Formula	Space group	Case	Method	Computed E$_{gap}$ [eV]	observed
pyrite platinum pernitride	-	-	HISS	3.38	-
CaCo$_2$Ge$_2$	#139	at the lattice parameters of CaCo$_2$Sn$_2$	PBEsol+DMFT	0.00	-
Lu9Al3O2	P-3m1	on the lattice of Sc9Al3O2	HSE06	0.00	-
Hf$_3$Fe	#63	-	PBEsol	0.00	-
Mn$_2$Hf$_2$CSi$_2$	#139	FM state	AM05	0.00	-
SrCaMg$_4$O$_6$	#12	+1% isotropic strain within the (001) plane	DD-RSH-CAM	6.45	-
Ag$_2$CdSiSTe$_3$	#8	-	MS-PBEl	0.55	-
kesterite Cu2ZnSiS4	-	on the lattice of Cu2ZnGeS4	HSE06	2.82	unstrained Cu2ZnSiS4 (phase not stated): optical gap 3.25 eV (300 K, unpolarized light, optical absorption)